First-principles data

Compound & Symmetry & Theory & Result \\
\hline
RbCu3O2 & P-3m1 & r2SCAN + spin-orbit coupling & valence spin splitting 0.00 meV; valence spin splitting coefficient α 0.00 eV Å; conduction spin splitting 0.00 meV; conduction spin splitting coefficient α 0.00 eV Å \\
Ca$_2$SiO$_4$ & P2$_1$/c & r2SCAN + spin-orbit coupling & valence spin splitting 0.00 meV; valence spin splitting coefficient α 0.00 eV Å; conduction spin splitting 0.00 meV; conduction spin splitting coefficient α 0.00 eV Å \\
Te$_2$SO$_4$F$_6$ & P2$_1$2$_1$2$_1$ & r2SCAN + spin-orbit coupling & valence spin splitting 15 meV; conduction spin splitting 29 meV \\
C$_7$H$_7$Br$_2$N & P2$_1$/c & r2SCAN + spin-orbit coupling & valence spin splitting 0.00 meV; valence spin splitting coefficient α 0.00 eV Å; conduction spin splitting 0.00 meV; conduction spin splitting coefficient α 0.00 eV Å \\